Calculated properties

PbSi3CGe3 (Amm2, No. 38), +2.25% isotropic strain within the (010) plane by LDA => DOS within ~0.2 eV of E_F 0.285 states/eV per atom, total energy per atom referenced to zero strain 4.208 meV atom⁻¹, mean in-plane stress σ_∥ (positive = tensile) 1.679 GPa